{"formula": "La2IrCu3Ga4 intermetallic", "sg": "P-4m2", "xc": "r2SCAN", "bulk modulus B0 [GPa]": 101}
{"formula": "Ag3PO4", "sg": "R3c", "xc": "r2SCAN", "bulk modulus B0 [GPa]": 82}
{"formula": "Ta4W3Pd intermetallic", "sg": "Pmmm", "xc": "r2SCAN", "bulk modulus B0 [GPa]": 248}
{"formula": "magnesium ruthenium silicide MgRu2Si2", "sg": "P4/mbm", "xc": "r2SCAN", "bulk modulus B0 [GPa]": 198}
{"formula": "strontium manganese ruthenium oxide Sr2MnRuO6", "sg": "I4/m", "xc": "r2SCAN+U", "bulk modulus B0 [GPa]": 157}
{"formula": "Cu2AgAu2Al2", "sg": "C2/m", "xc": "r2SCAN", "bulk modulus B0 [GPa]": 130}
{"formula": "Al2Sn(BO3)2F2", "sg": "I41/amd", "xc": "r2SCAN", "bulk modulus B0 [GPa]": 74}
{"formula": "VSb2Se4", "sg": "C2/m", "xc": "r2SCAN+rVV10", "bulk modulus B0 [GPa]": 27}
{"formula": "titanium vanadium molybdenum oxide TiVMo2O6", "sg": "R3", "xc": "r2SCAN+U", "bulk modulus B0 [GPa]": 194}
{"formula": "calcium iron fluoride CaFeF5", "sg": "C2/c", "xc": "r2SCAN+U", "bulk modulus B0 [GPa]": 79}
{"formula": "Cs2Li2SiO4", "sg": "P-1", "xc": "r2SCAN", "bulk modulus B0 [GPa]": 44}
{"formula": "potassium lanthanum bismuth sulfide K3La2BiS6", "sg": "C2/m", "xc": "r2SCAN+rVV10", "bulk modulus B0 [GPa]": 43}
{"formula": "LiSrSb", "sg": "Pnma", "xc": "r2SCAN+rVV10", "bulk modulus B0 [GPa]": 37}
{"formula": "cadmium telluride CdTe", "sg": "Pnma", "experiment": "CdTe (F-43m): bulk modulus 42.1 GPa", "xc": "r2SCAN+rVV10", "bulk modulus B0 [GPa]": 18}
{"formula": "NiCuZn intermetallic", "sg": "C2/c", "xc": "r2SCAN", "bulk modulus B0 [GPa]": 165}
{"formula": "Ba2GaSiP", "sg": "P21/m", "xc": "r2SCAN+rVV10", "bulk modulus B0 [GPa]": 34}
{"formula": "Hf2Mn3Al intermetallic", "sg": "P63/mmc", "xc": "r2SCAN", "bulk modulus B0 [GPa]": 97}
{"formula": "ordered Hf0.5Ti2.5C2", "sg": "C2/m", "xc": "r2SCAN", "bulk modulus B0 [GPa]": 180}
{"formula": "Sr5Ge2Si", "sg": "I4/mcm", "xc": "r2SCAN", "bulk modulus B0 [GPa]": 33}
{"formula": "C15H14O3", "sg": "Pc", "xc": "r2SCAN+rVV10", "bulk modulus B0 [GPa]": 15}
{"formula": "V6WMo2 intermetallic", "sg": "Fmmm", "xc": "r2SCAN", "bulk modulus B0 [GPa]": 225}
{"formula": "KYb(CO3)2", "sg": "C2/c", "xc": "r2SCAN", "bulk modulus B0 [GPa]": 64}
{"formula": "C2H20CuLi2N6O22P6", "sg": "P-1", "xc": "r2SCAN+rVV10", "bulk modulus B0 [GPa]": 34}
{"formula": "yttrium vanadium germanide YVGe", "sg": "P4/nmm", "xc": "r2SCAN", "bulk modulus B0 [GPa]": 101}
{"formula": "YTi2Ir3", "sg": "P4/mmm", "xc": "r2SCAN", "bulk modulus B0 [GPa]": 191}
{"formula": "titanium vanadium boride TiV2B6", "sg": "P6/mmm", "xc": "r2SCAN", "bulk modulus B0 [GPa]": 283}
{"formula": "Sc6WBi2 intermetallic", "sg": "P-62m", "xc": "r2SCAN", "bulk modulus B0 [GPa]": 70}
{"formula": "C13H13N3OS", "sg": "P21", "xc": "r2SCAN+rVV10", "bulk modulus B0 [GPa]": 17}
{"formula": "yttrium ruthenium silicide Y3Ru4Si12", "sg": "Cmce", "xc": "r2SCAN", "bulk modulus B0 [GPa]": 156}
{"formula": "calcium manganese telluride Ca2MnTe3", "sg": "Cmcm", "xc": "r2SCAN+rVV10", "bulk modulus B0 [GPa]": 31}
{"formula": "TlScMo2O8", "sg": "P-3m1", "xc": "r2SCAN", "bulk modulus B0 [GPa]": 38}
{"formula": "Nb2NiZn3 intermetallic", "sg": "P63/mmc", "xc": "r2SCAN", "bulk modulus B0 [GPa]": 168}